First-principles data

Within DFT-LDA, the point defect Si_Ga (9-fold site) in GaMg2 (space group P31c, No. 159) (substituted fraction x = 1/18) (remark: doubtful: it includes the strain energy of another functional's geometry) is found to have a substitution energy of 0.31 eV.
Within PET-OMat-S (machine-learned potential), the point defect As_N in AlZnNO (space group Pca2_1, No. 29) (substituted fraction x = 1/8) is found to have a substitution energy of 3.65 eV.